Er$_{3}$Cu$_{2}$Ga$_{3}$ in Cmcm, orthorhombic by r2SCAN (remark: 4f moments left out) => net magnetic moment μ 0.00 Bohr magnetons per atom
CaBi2Te4 in R-3m by HSE06+D3 => net magnetic moment μ 0.00 Bohr magnetons per atom
Mg$_{4}$W$_{2}$O$_{9}$ in C2/c, monoclinic by r²SCAN+U (remark: the magnetic order is undecided) => net magnetic moment μ 0.13 Bohr magnetons per atom
Sr5ZrTi4O15 in R-3m by r²SCAN+rVV10 => net magnetic moment μ 0.00 Bohr magnetons per atom
NaCu$_{2}$Te$_{2}$ in P$\bar{3}$m1, trigonal by LDA => net magnetic moment μ 0.00 Bohr magnetons per atom
ZnTi$_{4}$N$_{3}$ in Cmcm, orthorhombic by r2SCAN => net magnetic moment μ 0.00 Bohr magnetons per atom
Pu2Ga in P63/mmc by r2SCAN => net magnetic moment μ 0.00 Bohr magnetons per atom
HfAu in Pm$\bar{3}$m, cubic by PBEsol => net magnetic moment μ 0.00 Bohr magnetons per atom
Bi$_{2}$TiO$_{5}$ in Cmc2$_{1}$, orthorhombic by HSE06 => net magnetic moment μ 0.00 Bohr magnetons per atom
CaTi$_{2}$O$_{5}$ in Pbam, orthorhombic by r²SCAN+rVV10 => net magnetic moment μ 0.00 Bohr magnetons per atom
GaAlAsP in I2$_{1}$2$_{1}$2$_{1}$, orthorhombic by HSE06 => net magnetic moment μ 0.00 Bohr magnetons per atom
Sr$_{2}$Zn$_{5}$Al$_{5}$ in Pmmm, orthorhombic by r2SCAN => net magnetic moment μ 0.00 Bohr magnetons per atom
Bi2Te2S in R-3m by HSE06+D3 => net magnetic moment μ 0.00 Bohr magnetons per atom
K$_{4}$TeO$_{4}$ in P$\bar{1}$, triclinic by r2SCAN => net magnetic moment μ 0.00 Bohr magnetons per atom
Ti$_{2}$Cu$_{3}$ in I4/mmm, tetragonal by r2SCAN (remark: the magnetic order is undecided) => net magnetic moment μ 0.00 Bohr magnetons per atom
Sc$_{2}$TeSe$_{2}$ in Immm, orthorhombic by r2SCAN => net magnetic moment μ 0.00 Bohr magnetons per atom
Ti4CN2 in Cmcm by r2SCAN => net magnetic moment μ 0.00 Bohr magnetons per atom
ThAl$_{4}$C$_{4}$ in I4/m, tetragonal by r2SCAN => net magnetic moment μ 0.00 Bohr magnetons per atom
Ti$_{2}$Si in I4/mcm, tetragonal by r2SCAN => net magnetic moment μ 0.00 Bohr magnetons per atom
KTiTaO$_{5}$ in Pnma, orthorhombic by r²SCANh => net magnetic moment μ 0.00 Bohr magnetons per atom
La$_{2}$Al$_{2}$Si$_{3}$ in C2/m, monoclinic by r2SCAN => net magnetic moment μ 0.00 Bohr magnetons per atom
antiperovskite Sr$_{3}$SnO in Pm$\bar{3}$m, cubic by r2SCAN => net magnetic moment μ 0.00 Bohr magnetons per atom
Mg$_{3}$SbN in Pm$\bar{3}$m, cubic by r²SCAN+rVV10 => net magnetic moment μ 0.00 Bohr magnetons per atom
TlBrF in P4/mbm by r2SCAN => net magnetic moment μ 0.00 Bohr magnetons per atom